Relaxed structures from a DFT study of Ti substituting for Cu at the coincidence interface of Al-terminated θ-CuAl2(001) with O-terminated α-quartz SiO2(0001)

They can include metastable forms and reference structures, such as a clean host or a free molecule. Learned potentials proposed many of the starting structures, and made any amorphous part.

A periodic cell (Al60Cu29O60Si25Ti), relaxed in r2SCAN with the first 33 atoms held:
175
Lattice="6.0007 6.0007 0 -12.0015 6.0007 0 0.1169 0.6609 22.6178" pbc="T T T"
Al 0.619 3.66 0.053
Al -5.55 5.508 0.087
Al 3.239 3.536 0.199
Al -7.924 4.222 0.271
Cu -5.971 8.107 0.367
Cu 0.267 1.267 0.821
Al 4.254 6.035 0.824
Al -0.19 6.169 0.822
Cu -5.81 2.96 0.87
Al -7.875 6.956 1.012
Cu -3.74 4.125 1.244
Al -4.161 9.247 1.242
Si 0.973 8.276 19.82
Si -8.948 5.575 20.029
Si -3.844 6.82 20.084
Si -0.735 3.488 20.204
Si -7.188 10.127 20.227
O -0.461 8.734 20.315
O -10.153 6.341 20.795
O -2.442 6.659 20.939
O -5.091 6.608 21.023
O 2.003 7.923 21.016
O -8.457 9.69 21.11
O -2.273 10.514 21.092
O 0.512 3.317 21.195
O -2.027 3.926 21.155
Al -1.923 8.589 21.187
O -5.868 10.186 21.176
Cu -9.641 8.009 22.038
Al -5.25 11.638 22.083
Al -3.192 2.905 22.272
Al -2.028 5.475 22.258
Cu 2.129 6.307 22.436
Cu -2.005 7.804 1.084
Cu -9.882 5.691 1.432
Cu -1.135 3.563 1.769
Cu -4.183 6.724 1.759
Cu 1.943 7.041 1.8
Cu -7.156 9.654 1.943
Al -2.222 5.629 2.889
Al 0.86 4.739 2.994
Al -5.21 4.739 3.082
Al -6.125 7.637 3.092
Al -0.206 7.653 3.108
Al -9.255 8.758 3.144
Al -0.306 1.563 3.162
Al -3.196 2.83 3.277
Al 3.792 5.58 3.304
Al -8.062 5.675 3.268
Al -3.033 8.51 3.341
Al -5.056 10.436 3.37
Cu -10.196 6.629 4.115
Cu -1.086 9.646 4.205
Cu -1.091 3.675 4.279
Cu 1.837 6.7 4.264
Cu -4.155 6.622 4.357
Cu -7.157 9.596 4.39
Al -0.14 5.696 5.447
Al -8.137 7.535 5.421
Al -2.07 1.643 5.495
Al 0.945 2.626 5.464
Al -5.054 2.726 5.46
Al -3.126 4.639 5.51
Al 2.764 4.582 5.527
Al -6.146 5.675 5.495
Al -3.192 10.498 5.465
Al -6.222 11.676 5.478
Al -2.092 7.507 5.579
Al -5.144 8.655 5.602
Cu -10.182 6.487 6.626
Cu -1.111 9.595 6.572
Cu -1.051 3.673 6.677
Cu 1.912 6.705 6.728
Cu -4.165 6.641 6.81
Cu -7.272 9.583 6.818
Al -7.945 5.67 7.624
Al 4.052 5.904 7.695
Al -0.196 7.419 7.734
Al -4.946 4.499 7.828
Al 1.113 4.571 7.777
Al -9.211 8.32 7.869
Al -3.153 8.694 7.927
Al -2.958 2.677 7.973
Al -2.201 5.612 8.018
Al -5.349 10.512 7.957
Al 0.053 1.664 8.057
Al -6.185 7.742 8.079
Cu -0.932 9.442 8.873
Cu -0.898 3.758 9.082
Cu -10.03 6.188 9.068
Cu 2.133 6.54 9.258
Cu -4.179 6.833 9.314
Ti -7.9 9.928 9.47
Al -8.505 4.603 10.109
Al -7.951 7.143 10.076
Al 0.904 8.56 10.063
Al -5.905 5.317 10.233
Al 1.119 4.286 10.403
Al -2.088 7.848 10.397
Al -2.209 2.628 10.667
Al -5.708 11.13 10.657
Al -10.374 7.816 10.846
Al -5.643 8.248 10.824
Al -1.475 5.349 10.925
Al 3.4 5.798 11.239
O -5.144 3.942 11.396
O -2.457 9.466 11.557
O -4.948 9.775 11.711
O -2.593 4.085 11.843
O 0.096 5.056 11.847
O -11.353 6.577 11.844
O -8.799 7.583 11.755
O -1.762 1.361 11.893
O -6.29 7.679 12.394
Si -4.059 4.203 12.6
O 2.465 5.732 12.702
Si -3.638 9.576 12.681
Si -0.527 0.957 12.909
Si -7.757 7.896 12.978
Si 0.958 5.585 13.144
O -4.31 5.674 13.19
O -3.56 8.195 13.482
O -8.04 9.395 13.536
O -0.128 2.251 13.729
O 0.291 6.978 13.661
O -3.555 10.838 13.661
O -4.186 3.11 13.772
O 5.224 5.681 13.846
O -8.04 6.902 14.216
Si -3.891 6.821 14.251
O 0.937 4.522 14.359
Si -7.385 10.386 14.625
Si 1.023 8.014 14.676
Si 0.06 3.312 14.927
Si -8.845 5.677 14.855
O -2.558 6.297 14.999
O -1.372 3.91 15.342
O -5.057 7.126 15.317
O -6.225 9.543 15.401
O -7.819 4.693 15.587
O 2.084 7.178 15.553
O -0.079 8.721 15.613
O 3.546 4.913 15.694
O -9.965 6.236 15.872
O 0.788 2.572 16.142
Si -2.055 5.185 16.064
Si -5.709 8.264 16.263
Si 2.699 6.02 16.506
Si -0.927 9.747 16.523
O -3.344 4.529 16.776
Si -10.536 7.334 16.922
O -1.001 5.937 17.029
O -6.894 7.498 17.052
O 1.524 5.205 17.275
O -4.582 8.816 17.287
O -5.913 4.661 17.382
O 3.696 6.804 17.498
O -1.956 8.95 17.502
O -11.681 6.627 17.811
O -9.349 7.948 17.836
Si -4.41 4.657 17.971
Si 0.211 5.708 18.092
Si -3.37 9.232 18.237
Si -7.819 7.79 18.352
Si 4.899 6.798 18.568
O -4.027 6.061 18.686
O -3.476 10.762 18.72
O 0.714 7.049 18.797
O -4.256 3.449 18.999
O -7.127 9.104 18.973
O -0.379 4.663 19.156
O -1.13 2.18 19.379
O -7.833 6.616 19.471
O 4.651 5.613 19.613
O -3.423 8.393 19.671

A periodic cell (Al60Cu29O60Si25Ti, net moment 0.8 μB), relaxed in r2SCAN with the first 33 atoms held:
175
Lattice="6.0007 6.0007 0 -12.0015 6.0007 0 0.1169 0.6609 22.6178" pbc="T T T"
Al 0.619 3.66 0.053
Al -5.55 5.508 0.087
Al 3.239 3.536 0.199
Al -7.924 4.222 0.271
Cu -5.971 8.107 0.367
Cu 0.267 1.267 0.821
Al 4.254 6.035 0.824
Al -0.19 6.169 0.822
Cu -5.81 2.96 0.87
Al -7.875 6.956 1.012
Cu -3.74 4.125 1.244
Al -4.161 9.247 1.242
Si 0.973 8.276 19.82
Si -8.948 5.575 20.029
Si -3.844 6.82 20.084
Si -0.735 3.488 20.204
Si -7.188 10.127 20.227
O -0.461 8.734 20.315
O -10.153 6.341 20.795
O -2.442 6.659 20.939
O -5.091 6.608 21.023
O 2.003 7.923 21.016
O -8.457 9.69 21.11
O -2.273 10.514 21.092
O 0.512 3.317 21.195
O -2.027 3.926 21.155
Al -1.923 8.589 21.187
O -5.868 10.186 21.176
Cu -9.641 8.009 22.038
Al -5.25 11.638 22.083
Al -3.192 2.905 22.272
Al -2.028 5.475 22.258
Cu 2.129 6.307 22.436
Cu -2.006 7.804 1.077
Cu -9.869 5.677 1.416
Cu -1.144 3.545 1.719
Cu -4.197 6.743 1.764
Cu 1.923 7.021 1.817
Cu -7.156 9.677 1.967
Al -2.219 5.623 2.832
Al 0.86 4.756 2.966
Al -5.209 4.746 3.077
Al -6.131 7.674 3.108
Al -0.215 7.698 3.112
Al -0.272 1.589 3.15
Al -3.182 2.817 3.249
Al -9.235 8.832 3.232
Al 3.797 5.603 3.348
Al -8.075 5.718 3.29
Al -3.002 8.556 3.324
Al -5.029 10.482 3.397
Cu -7.089 3.704 4.235
Cu -1.079 3.701 4.198
Cu -10.178 6.682 4.161
Cu -4.137 6.662 4.323
Cu 1.825 6.724 4.288
Cu -7.123 9.648 4.443
Al -5.024 2.813 5.449
Al -3.094 4.676 5.383
Al -0.137 5.706 5.427
Al -2.052 1.635 5.478
Al 0.945 2.68 5.467
Al -6.161 5.77 5.468
Al -8.141 7.641 5.523
Al -2.03 7.607 5.545
Al -3.192 10.587 5.529
Al -6.194 11.728 5.547
Al -5.116 8.672 5.615
Al 2.784 4.594 5.657
Cu -1.055 3.649 6.597
Cu -1.102 9.697 6.612
Cu -10.127 6.634 6.681
Cu 1.945 6.707 6.721
Cu -4.071 6.67 6.752
Cu -7.19 9.627 6.894
Al -1.912 5.728 7.627
Al -3.156 2.842 7.746
Al -7.926 5.821 7.683
Al -5.124 4.691 7.825
Al -0.055 7.677 7.754
Al 0.889 4.766 7.925
Al -3.144 8.725 7.913
Al -5.176 10.625 7.884
Al -0.062 1.67 7.96
Al 3.946 5.806 7.975
Al -9.269 8.692 8.055
Al -5.926 7.777 8.189
Cu -1.06 9.57 8.94
Cu -1.246 3.762 8.983
Cu -10.004 6.4 9.102
Cu 2.005 6.957 9.211
Ti -3.761 6.499 9.392
Cu -7.233 9.808 9.411
Al -7.904 7.425 10.088
Al -8.493 4.872 10.24
Al 0.611 3.972 10.446
Al -5.928 5.338 10.36
Al 0.507 8.463 10.377
Al -2.437 2.435 10.577
Al -2.184 8.122 10.618
Al -5.519 11.071 10.619
Al 3.35 5.556 10.745
Al -1.813 5.236 10.874
Al -10.428 7.755 11.029
Al -5.337 7.998 10.982
O -5.331 3.881 11.591
O 4.138 7.082 11.71
O -2.462 9.714 11.713
O -2.74 3.86 11.84
O -0.227 5.045 11.777
O -8.79 7.66 11.781
O -4.98 9.726 11.771
O -11.408 6.453 11.91
O 2.292 5.306 12.127
O -6.287 7.634 12.461
Si -4.131 4.12 12.678
Si -0.697 0.848 12.845
Si -3.692 9.613 12.779
Si 0.91 5.444 12.9
Si -7.752 7.86 13.03
O -4.25 5.621 13.246
O 0.475 6.891 13.51
O -3.537 8.181 13.494
O -0.425 2.209 13.627
O -8.058 9.331 13.62
O -3.731 10.819 13.82
O -4.192 3.084 13.904
O 5.084 5.646 13.878
O 0.948 4.38 14.118
O -8.079 6.819 14.212
Si -3.851 6.8 14.276
Si 1.045 7.882 14.668
Si -7.393 10.324 14.686
Si 0.045 3.234 14.789
Si -8.832 5.601 14.918
O -2.503 6.304 15.017
O -5.021 7.101 15.341
O -1.272 3.934 15.381
O -6.178 9.521 15.409
O -7.745 4.563 15.473
O 2.101 7.033 15.53
O -0.114 8.507 15.606
O 3.556 4.791 15.799
O 0.884 2.445 15.903
Si -1.997 5.192 16.082
O -9.83 6.135 16.055
Si -5.686 8.239 16.28
Si -0.892 9.636 16.471
Si 2.707 5.935 16.551
O -3.268 4.521 16.804
Si -10.5 7.339 16.904
O -6.899 7.492 17.048
O -0.974 5.973 17.051
O -5.849 4.573 17.273
O 1.517 5.141 17.314
O -4.569 8.793 17.307
O 3.683 6.778 17.512
O -1.945 8.945 17.501
O -11.689 6.705 17.787
O -9.36 8.031 17.827
Si -4.384 4.642 17.954
Si 0.22 5.705 18.114
Si -3.355 9.228 18.243
Si -7.832 7.811 18.341
Si 4.899 6.809 18.568
O -4.059 6.058 18.683
O -3.478 10.752 18.728
O 0.746 7.045 18.799
O -4.255 3.451 19.005
O -7.119 9.11 18.969
O -0.396 4.674 19.17
O -1.151 2.189 19.378
O -7.855 6.627 19.448
O 4.682 5.616 19.609
O -3.409 8.389 19.674

A periodic cell (Al60Cu29O60Si25Ti, net moment 0.5 μB), relaxed in r2SCAN with the first 33 atoms held:
175
Lattice="6.0007 6.0007 0 -12.0015 6.0007 0 0.1169 0.6609 22.6178" pbc="T T T"
Al 0.619 3.66 0.053
Al -5.55 5.508 0.087
Al 3.239 3.536 0.199
Al -7.924 4.222 0.271
Cu -5.971 8.107 0.367
Cu 0.267 1.267 0.821
Al 4.254 6.035 0.824
Al -0.19 6.169 0.822
Cu -5.81 2.96 0.87
Al -7.875 6.956 1.012
Cu -3.74 4.125 1.244
Al -4.161 9.247 1.242
Si 0.973 8.276 19.82
Si -8.948 5.575 20.029
Si -3.844 6.82 20.084
Si -0.735 3.488 20.204
Si -7.188 10.127 20.227
O -0.461 8.734 20.315
O -10.153 6.341 20.795
O -2.442 6.659 20.939
O -5.091 6.608 21.023
O 2.003 7.923 21.016
O -8.457 9.69 21.11
O -2.273 10.514 21.092
O 0.512 3.317 21.195
O -2.027 3.926 21.155
Al -1.923 8.589 21.187
O -5.868 10.186 21.176
Cu -9.641 8.009 22.038
Al -5.25 11.638 22.083
Al -3.192 2.905 22.272
Al -2.028 5.475 22.258
Cu 2.129 6.307 22.436
Cu -1.999 7.804 1.071
Cu -9.861 5.68 1.421
Cu -1.128 3.604 1.747
Cu -4.192 6.751 1.764
Cu 1.952 7.052 1.808
Cu -7.13 9.702 1.954
Al -2.209 5.658 2.858
Al 0.882 4.807 2.978
Al -5.15 4.772 3.122
Al -6.11 7.691 3.126
Al -0.179 7.718 3.106
Al -0.22 1.659 3.159
Al -9.216 8.859 3.21
Al -3.145 2.858 3.263
Al 3.844 5.643 3.342
Al -8.044 5.722 3.296
Al -2.944 8.565 3.324
Al -4.993 10.501 3.408
Cu -1.057 3.76 4.242
Cu -10.145 6.708 4.174
Cu -7.042 3.722 4.264
Cu 1.864 6.753 4.271
Cu -4.089 6.694 4.357
Cu -7.104 9.681 4.432
Al -2.013 1.689 5.479
Al 0.956 2.721 5.479
Al -4.986 2.815 5.466
Al -3.02 4.744 5.503
Al -0.116 5.732 5.477
Al -6.111 5.799 5.497
Al -8.099 7.66 5.504
Al -3.147 10.601 5.525
Al 2.785 4.636 5.616
Al -2.007 7.597 5.584
Al -5.069 8.707 5.597
Al -6.181 11.766 5.551
Cu -1.069 9.693 6.636
Cu -1.006 3.708 6.709
Cu -10.1 6.655 6.676
Cu 1.922 6.731 6.686
Cu -4.029 6.74 6.833
Cu -7.16 9.689 6.859
Al -3.082 2.832 7.655
Al -4.95 4.641 7.695
Al -7.89 5.827 7.691
Al -0.189 7.558 7.784
Al -0.044 1.65 7.918
Al -9.287 8.759 7.947
Al -3.053 8.779 7.947
Al -5.09 10.599 7.859
Al 0.854 4.886 8.017
Al 3.886 5.78 7.987
Al -5.983 7.839 8.082
Al -2.084 5.453 8.23
Cu -0.844 9.638 8.992
Cu -10.001 6.423 9.081
Cu 1.989 7.022 9.136
Cu -3.965 6.86 9.449
Cu -7.203 9.813 9.373
Al -6.073 5.776 9.88
Al -1.852 1.906 9.966
Ti -3.726 3.934 10.075
Al -8.11 7.574 10.054
Al -0.058 3.849 10.248
Al -8.469 4.885 10.242
Al 0.352 8.076 10.534
Al -2.193 8.215 10.471
Al -5.461 11.101 10.561
Al 3.219 5.423 10.663
Al 1.355 1.827 10.94
Al -5.718 8.239 10.9
Al -1.883 5.757 11.041
O -5.065 3.413 11.646
O 4.154 6.854 11.553
O -0.331 5.053 11.701
O -8.996 7.905 11.707
O -4.969 9.72 11.706
O -2.487 9.668 11.702
O -11.396 6.414 11.921
O -2.925 4.602 11.957
O 2.25 5.12 12.068
O -6.495 7.814 12.445
Si -3.729 9.436 12.743
Si -4.207 4.119 12.832
Si 0.866 5.332 12.807
Si 5.232 6.697 12.781
Si -7.983 7.86 12.998
O -3.662 7.9 13.238
O 0.576 6.821 13.449
O -4.792 5.468 13.508
O -0.616 2.04 13.639
O 4.979 5.435 13.734
O -8.315 6.562 13.878
O -8.31 9.147 13.909
O -4.011 3.003 13.98
O 0.806 4.244 13.996
O -3.806 10.445 13.968
Si -4.012 6.678 14.258
Si 1.08 7.827 14.64
Si -0.057 3.108 14.729
Si -7.489 10.248 14.732
Si -8.907 5.459 14.859
O -2.604 6.123 14.865
O -1.318 3.83 15.4
O -4.969 7.198 15.422
O -6.222 9.535 15.439
O -7.692 4.614 15.464
O -0.138 8.505 15.482
O 2.024 6.979 15.605
O 0.858 2.365 15.818
O 3.565 4.835 15.873
Si -2.032 5.128 16.027
O -9.853 6.082 15.994
Si -5.711 8.289 16.334
Si -0.887 9.607 16.418
Si 2.669 5.925 16.631
O -3.283 4.51 16.817
Si -10.528 7.282 16.846
O -0.99 5.944 16.965
O -6.924 7.493 17.051
O -5.85 4.497 17.277
O 1.49 5.102 17.379
O -4.635 8.856 17.386
O -1.982 8.912 17.415
O 3.621 6.798 17.587
O -11.728 6.662 17.729
O -9.398 7.978 17.783
Si -4.392 4.629 17.966
Si 0.164 5.71 18.099
Si -3.344 9.228 18.236
Si -7.873 7.812 18.332
Si 4.896 6.803 18.569
O -4.085 6.059 18.683
O -3.429 10.757 18.714
O 0.69 7.07 18.764
O -7.182 9.132 18.947
O -4.238 3.456 19.032
O -0.465 4.706 19.178
O -1.104 2.189 19.365
O -7.871 6.654 19.465
O 4.703 5.626 19.63
O -3.385 8.386 19.667

A periodic cell (Al60Cu30O60Si25), relaxed in r2SCAN with the first 33 atoms held:
175
Lattice="6.0007 6.0007 0 -12.0015 6.0007 0 0.1169 0.6609 22.6178" pbc="T T T"
Al 0.619 3.66 0.053
Al -5.55 5.508 0.087
Al 3.239 3.536 0.199
Al -7.924 4.222 0.271
Cu -5.971 8.107 0.367
Cu 0.267 1.267 0.821
Al 4.254 6.035 0.824
Al -0.19 6.169 0.822
Cu -5.81 2.96 0.87
Al -7.875 6.956 1.012
Cu -3.74 4.125 1.244
Al -4.161 9.247 1.242
Si 0.973 8.276 19.82
Si -8.948 5.575 20.029
Si -3.844 6.82 20.084
Si -0.735 3.488 20.204
Si -7.188 10.127 20.227
O -0.461 8.734 20.315
O -10.153 6.341 20.795
O -2.442 6.659 20.939
O -5.091 6.608 21.023
O 2.003 7.923 21.016
O -8.457 9.69 21.11
O -2.273 10.514 21.092
O 0.512 3.317 21.195
O -2.027 3.926 21.155
Al -1.923 8.589 21.187
O -5.868 10.186 21.176
Cu -9.641 8.009 22.038
Al -5.25 11.638 22.083
Al -3.192 2.905 22.272
Al -2.028 5.475 22.258
Cu 2.129 6.307 22.436
Cu -2.004 7.807 1.083
Cu -9.87 5.679 1.41
Cu -1.146 3.579 1.742
Cu -4.192 6.745 1.759
Cu 1.937 7.022 1.808
Cu -7.155 9.684 1.96
Al -2.218 5.649 2.857
Al 0.855 4.757 2.974
Al -5.189 4.761 3.093
Al -6.123 7.684 3.106
Al -0.204 7.696 3.108
Al -0.258 1.621 3.159
Al -9.236 8.817 3.214
Al -3.198 2.821 3.258
Al 3.813 5.615 3.342
Al -8.075 5.737 3.293
Al -2.997 8.556 3.332
Al -5.034 10.492 3.394
Cu -7.08 3.71 4.223
Cu -1.111 3.713 4.231
Cu -10.18 6.684 4.185
Cu -4.134 6.671 4.342
Cu 1.838 6.709 4.273
Cu -7.13 9.655 4.435
Al -0.164 5.722 5.411
Al -2.066 1.641 5.488
Al 0.918 2.688 5.489
Al -5.054 2.754 5.463
Al -3.134 4.693 5.468
Al -6.145 5.753 5.482
Al -8.131 7.64 5.527
Al -3.176 10.599 5.517
Al 2.792 4.588 5.627
Al -2.052 7.583 5.573
Al -5.101 8.708 5.608
Al -6.197 11.741 5.575
Cu -1.116 3.689 6.62
Cu -1.092 9.677 6.584
Cu -10.129 6.641 6.692
Cu 1.923 6.678 6.711
Cu -4.118 6.717 6.79
Cu -7.174 9.671 6.88
Al -3.183 2.786 7.739
Al -7.9 5.779 7.67
Al -0.152 7.52 7.745
Al 0.888 4.643 7.775
Al -5.006 4.681 7.821
Al -2.137 5.711 7.942
Al -5.103 10.569 7.873
Al 0.012 1.716 8.041
Al 4.004 5.785 7.974
Al -9.196 8.64 8.044
Al -3.062 8.712 7.952
Al -6.052 7.765 8.074
Cu -0.892 9.555 8.887
Cu -1.183 3.752 9.014
Cu -9.94 6.339 9.097
Cu 1.952 6.575 9.189
Cu -4.061 6.826 9.344
Cu -7.147 9.724 9.434
Al -2.088 1.858 10.042
Al 0.994 8.662 10.048
Al -7.901 7.293 10.084
Al -8.428 4.696 10.178
Al 0.798 4.106 10.346
Al -5.838 5.367 10.298
Al -1.959 7.917 10.399
Al -5.437 11.102 10.594
Al 3.358 5.314 10.864
Al -5.518 8.158 10.867
Al -1.653 5.314 10.953
Al -10.385 7.801 10.979
O -5.042 3.962 11.384
O 4.252 6.943 11.578
O -2.353 9.501 11.602
O -0.004 5.067 11.713
O -4.845 9.711 11.665
O -8.759 7.626 11.754
O -11.309 6.47 11.899
O -2.577 4.455 12.16
O 2.465 5.352 12.379
O -6.273 7.725 12.42
Si -4.055 4.247 12.688
Si -3.572 9.49 12.687
Si -0.65 0.802 12.79
Si 0.991 5.429 12.964
Si -7.74 7.844 13.017
O -4.615 5.602 13.38
O -3.538 8.049 13.374
O -0.482 2.167 13.593
O 0.468 6.846 13.569
O -8.086 9.274 13.67
O -3.596 10.7 13.725
O -4.176 3.05 13.764
O 5.151 5.571 13.792
O 0.908 4.321 14.136
O -8.024 6.748 14.155
Si -3.936 6.76 14.27
Si 1.072 7.916 14.63
Si -7.406 10.329 14.67
Si -0.014 3.18 14.772
Si -8.811 5.552 14.861
O -2.573 6.208 14.949
O -1.318 3.869 15.396
O -4.994 7.2 15.387
O -7.746 4.566 15.519
O 2.138 7.125 15.539
O -6.205 9.569 15.456
O -0.076 8.556 15.579
O 3.537 4.865 15.74
O 0.823 2.382 15.883
O -9.876 6.101 15.936
Si -2.035 5.151 16.053
Si -5.701 8.295 16.321
Si 2.696 5.984 16.534
Si -0.883 9.626 16.485
O -3.305 4.503 16.801
Si -10.524 7.273 16.851
O -1.015 5.951 17.021
O -6.9 7.499 17.059
O -5.875 4.563 17.329
O 1.493 5.18 17.271
O -4.605 8.841 17.368
O 3.674 6.771 17.539
O -1.949 8.902 17.488
O -11.691 6.636 17.766
O -9.377 7.962 17.773
Si -4.394 4.639 17.969
Si 0.191 5.714 18.088
Si -3.34 9.225 18.25
Si -7.857 7.808 18.333
Si 4.91 6.796 18.567
O -4.055 6.062 18.683
O -3.436 10.758 18.716
O 0.714 7.057 18.784
O -4.244 3.457 19.028
O -7.173 9.131 18.951
O -0.395 4.68 19.167
O -1.114 2.186 19.364
O -7.865 6.651 19.47
O 4.692 5.628 19.638
O -3.401 8.394 19.688

A periodic cell (Al60Cu29O60Si25Ti, net moment 0.7 μB), relaxed in r2SCAN with the first 33 atoms held:
175
Lattice="6.0007 6.0007 0 -12.0015 6.0007 0 0.1169 0.6609 22.6178" pbc="T T T"
Al 0.619 3.66 0.053
Al -5.55 5.508 0.087
Al 3.239 3.536 0.199
Al -7.924 4.222 0.271
Cu -5.971 8.107 0.367
Cu 0.267 1.267 0.821
Al 4.254 6.035 0.824
Al -0.19 6.169 0.822
Cu -5.81 2.96 0.87
Al -7.875 6.956 1.012
Cu -3.74 4.125 1.244
Al -4.161 9.247 1.242
Si 0.973 8.276 19.82
Si -8.948 5.575 20.029
Si -3.844 6.82 20.084
Si -0.735 3.488 20.204
Si -7.188 10.127 20.227
O -0.461 8.734 20.315
O -10.153 6.341 20.795
O -2.442 6.659 20.939
O -5.091 6.608 21.023
O 2.003 7.923 21.016
O -8.457 9.69 21.11
O -2.273 10.514 21.092
O 0.512 3.317 21.195
O -2.027 3.926 21.155
Al -1.923 8.589 21.187
O -5.868 10.186 21.176
Cu -9.641 8.009 22.038
Al -5.25 11.638 22.083
Al -3.192 2.905 22.272
Al -2.028 5.475 22.258
Cu 2.129 6.307 22.436
Cu -2.008 7.807 1.083
Cu -9.877 5.678 1.415
Cu -1.17 3.544 1.74
Cu -4.191 6.731 1.766
Cu 1.929 6.986 1.826
Cu -7.173 9.657 1.965
Al -2.22 5.622 2.88
Al 0.791 4.732 2.979
Al -5.207 4.74 3.098
Al -6.135 7.661 3.111
Al -0.223 7.68 3.107
Al -0.308 1.578 3.165
Al 2.718 2.814 3.227
Al -3.238 2.791 3.262
Al 3.761 5.579 3.34
Al -8.098 5.717 3.284
Al -3.023 8.531 3.338
Al -5.065 10.467 3.397
Cu -7.111 3.693 4.214
Cu -1.16 3.663 4.247
Cu -10.216 6.663 4.162
Cu 1.785 6.666 4.298
Cu -4.153 6.645 4.355
Cu -7.165 9.623 4.433
Al -0.218 5.657 5.431
Al -2.155 1.591 5.507
Al 0.873 2.652 5.496
Al -3.191 4.631 5.484
Al -6.183 5.745 5.483
Al -8.173 7.614 5.508
Al 0.903 8.718 5.461
Al -3.213 10.575 5.502
Al 2.75 4.557 5.631
Al -2.084 7.551 5.58
Al -5.144 8.678 5.626
Al -6.253 11.716 5.57
Cu -1.195 3.609 6.65
Cu -1.137 9.674 6.567
Cu -10.177 6.595 6.679
Cu 1.802 6.591 6.766
Cu -4.153 6.673 6.806
Cu -7.211 9.659 6.888
Al -7.958 5.817 7.656
Al -0.261 7.576 7.712
Al 0.802 4.53 7.827
Al -5.038 4.632 7.836
Al -3.246 2.584 7.87
Al -2.182 5.614 7.929
Al -3.137 8.693 7.928
Al -5.148 10.571 7.904
Al -0.114 1.589 7.995
Al -9.236 8.617 8.012
Al 3.786 5.713 8.055
Al -6.059 7.743 8.105
Cu -1.026 9.651 8.853
Cu -1.288 3.583 9.024
Cu -10.058 6.413 9.114
Cu -4.046 6.758 9.413
Cu -7.157 9.694 9.439
Ti 1.554 6.601 9.511
Al -8.627 4.714 10.102
Al -7.979 7.323 10.094
Al -6.025 5.489 10.257
Al 0.579 8.8 10.338
Al -2.038 7.941 10.386
Al 0.551 3.978 10.486
Al -5.542 11.145 10.645
Al -2.621 2.37 10.671
Al -1.917 5.244 10.745
Al 3.604 5.537 10.775
Al -5.564 8.194 10.88
Al -10.446 7.791 11.052
O -2.472 9.542 11.543
O -5.465 4.191 11.589
O 1.945 5.458 11.582
O -2.885 3.976 11.751
O -0.443 4.987 11.834
O -8.801 7.667 11.805
O -4.947 9.768 11.754
O 4.06 7.054 11.905
O -11.423 6.514 11.958
O -6.281 7.698 12.446
Si -4.223 4.269 12.648
Si -3.613 9.624 12.702
Si 0.789 5.514 12.755
Si -0.675 0.907 12.937
Si -7.743 7.95 13.02
O -4.216 5.756 13.228
O 0.469 6.936 13.454
O -3.507 8.273 13.549
O -8.008 9.474 13.528
O -0.414 2.307 13.649
O -3.533 10.916 13.641
O -4.294 3.187 13.835
O 1.09 4.433 13.933
O 5.188 5.731 14.019
Si -3.829 6.886 14.3
O -8.053 6.984 14.274
Si 1.021 7.942 14.611
Si 0.169 3.358 14.733
Si -7.38 10.38 14.707
Si -8.784 5.682 14.859
O -2.499 6.374 15.052
O -5.024 7.133 15.344
O -1.09 4.126 15.369
O -6.224 9.521 15.445
O -7.708 4.654 15.457
O 2.113 7.12 15.463
O -0.15 8.525 15.561
O 1.02 2.546 15.825
O 3.511 4.833 15.768
O -9.871 6.144 15.956
Si -1.964 5.268 16.101
Si -5.699 8.244 16.3
Si -0.885 9.68 16.437
Si 2.671 5.999 16.502
O -3.205 4.502 16.791
Si -10.492 7.369 16.827
O -1.04 6.079 17.139
O -6.886 7.466 17.07
O -5.797 4.574 17.226
O 1.445 5.208 17.21
O -4.575 8.805 17.313
O 3.632 6.802 17.511
O -1.947 9.007 17.469
O 0.261 0.785 17.665
O -9.355 7.987 17.805
Si -4.343 4.63 17.932
Si 0.199 5.726 18.117
Si -3.352 9.243 18.235
Si -7.833 7.795 18.347
Si 4.886 6.824 18.53
O -4.037 6.04 18.684
O -3.493 10.764 18.728
O 0.773 7.017 18.84
O -4.251 3.432 18.979
O -7.133 9.098 18.975
O -0.377 4.64 19.138
O -1.151 2.175 19.39
O 4.725 5.599 19.548
O -7.848 6.619 19.459
O -3.397 8.386 19.657
